First-principles data

transition-state theory on HSE06-D3(BJ)//r²SCAN+rVV10 predicts that MoCl5 adsorbed on a full inhibitor layer of trichloro(propyl)silane (bound by Si(nPr)Cl3 + H* → SiC3H7Cl2* + HCl; 2.7 per nm²), less one molecule per cell, on a-Al₂O₃ with an OH site density of 7.2 sites/nm² (1.11 nm² cell, gas at 10 Pa) (remark: not checked against measurements; one patch of a glass that a learned potential made; the slab has a lower form; with estimated vibrations) has a log10 of the equilibrium fractional coverage by the intact molecule, ignoring reactions (400 °C) of -2.8.
transition-state theory on rev-vdW-DF2//r²SCAN+rVV10 predicts that MoOCl4 adsorbed on a full inhibitor layer of butanethiol (bound by BuSH → C4H9* + S* + ½ H2; 2.7 per nm²) on clean W(110) surface (1.48 nm² cell, gas at 10 Pa) (remark: not checked against measurements; the inhibitors move aside, over an unknown barrier; with estimated vibrations) has a log10 of the equilibrium fractional coverage by the intact molecule, ignoring reactions (400 °C) of -0.2.
transition-state theory on HSE06-D3(BJ)//r²SCAN+rVV10 predicts that MoO2Cl2 adsorbed on a full inhibitor layer of trimethoxy(propyl)silane (bound by Si(nPr)(OMe)3 + H* → SiC5H13O2* + CH4O; 2.3 per nm²), less one molecule per cell, on hydroxylated monoclinic ZrO2(-111), with 4.5 bridging OH per nm² (1.33 nm² cell, gas at 10 Pa) (remark: not checked against measurements; with estimated vibrations) has a log10 of the equilibrium fractional coverage by the intact molecule, ignoring reactions (400 °C) of 0.0.
transition-state theory on optB88-vdW//r²SCAN+rVV10 predicts that MoO2Cl2 adsorbed on a full inhibitor layer of butanal (bound by butanal → C4H7O* + ½ H2; 3.8 per nm²), less one molecule per cell, on clean Ru(0001) surface (1.57 nm² cell, gas at 10 Pa) (remark: not checked against measurements; with estimated vibrations) has a log10 of the equilibrium fractional coverage by the intact molecule, ignoring reactions (400 °C) of 0.0.
transition-state theory on optB88-vdW//r²SCAN+rVV10 gives dichlorodimethylsilane adsorbed on TiN(100) (clean surface) (1.16 nm² cell, gas at 10 Pa) (remark: not checked against measurements) a log10 of the equilibrium fractional coverage by the intact molecule, ignoring reactions (250 °C) of -0.8.
transition-state theory on rev-vdW-DF2//r²SCAN+rVV10 predicts that (dimethylamino)trimethylsilane adsorbed on amorphous SiO2 with 4.1 Si-CH3 per nm² (1.45 nm² cell, gas at 10 Pa) (remark: not checked against measurements; one patch of a glass that a learned potential made; the slab may have a lower form) has a log10 of the equilibrium fractional coverage by the intact molecule, ignoring reactions (250 °C) of -8.3.
transition-state theory on rev-vdW-DF2//r²SCAN+rVV10 gives SiHCl3 adsorbed on p(2×2) asymmetric-dimer structure of clean Si₀.₅Ge₀.₅(100) (1.22 nm² cell, gas at 10 Pa) (remark: not checked against measurements; one random arrangement of the alloy) a log10 of the equilibrium fractional coverage by the intact molecule, ignoring reactions (250 °C) of -8.9.
transition-state theory on ωB97M-V//r²SCAN+rVV10 gives pentakis(dimethylamido)tantalum adsorbed on a-HfO₂ with an OH site density of 6.7 sites/nm² (1.19 nm² cell, gas at 10 Pa) (remark: not checked against measurements; a lower, reacted state exists; one patch of a glass that a learned potential made) a log10 of the equilibrium fractional coverage by the intact molecule, ignoring reactions (250 °C) of -3.8.
transition-state theory on r²SCAN+rVV10 gives tetrakis(dimethylamido)hafnium adsorbed on a full inhibitor layer of (dimethylamino)trimethylsilane (bound by SiMe3(NMe2) + H* → SiC3H9* + C2H7N; 3.9 per nm²), less one molecule per cell, on amorphous Ta2O5 with 4.7 OH per nm² (1.27 nm² cell, gas at 10 Pa) (remark: not checked against measurements; one patch of a glass that a learned potential made; the slab has a lower form; with estimated vibrations) a log10 of the equilibrium fractional coverage by the intact molecule, ignoring reactions (250 °C) of -10.3.
transition-state theory on rev-vdW-DF2//r²SCAN+rVV10 gives bis(cyclopentadienyl)ruthenium adsorbed on a full inhibitor layer of pyridine (bound by pyridine → C5H4N* + ½ H2; 4.7 per nm²), less one molecule per cell, on bare Cu(111) (1.48 nm² cell, gas at 10 Pa) (remark: not checked against measurements; with estimated vibrations) a log10 of the equilibrium fractional coverage by the intact molecule, ignoring reactions (250 °C) of -8.1.
transition-state theory on optB88-vdW//r²SCAN+rVV10 predicts that bis(tert-butylimido)bis(dimethylamido)molybdenum adsorbed on a full inhibitor layer of bis(dimethylamino)dimethylsilane (bound by SiMe2(NMe2)2 → SiC6H17N2* + ½ H2; 2.0 per nm²) on clean Mo(110) surface (1.54 nm² cell, gas at 10 Pa) (remark: not checked against measurements; with estimated vibrations) has a log10 of the equilibrium fractional coverage by the intact molecule, ignoring reactions (250 °C) of -6.9.
transition-state theory on rev-vdW-DF2//r²SCAN+rVV10 gives bis(ethylcyclopentadienyl)ruthenium adsorbed on a full inhibitor layer of (dimethylamino)trimethylsilane (bound by SiMe3(NMe2) + H* → SiC3H9* + C2H7N; 3.4 per nm²), less one molecule per cell, on (OH + H)/Si(100)-(2×1) (1 OH and 1 H per dimer, all OH on the same side of the row) (1.18 nm² cell, gas at 10 Pa) (remark: not checked against measurements; with estimated vibrations) a log10 of the equilibrium fractional coverage by the intact molecule, ignoring reactions (250 °C) of -6.7.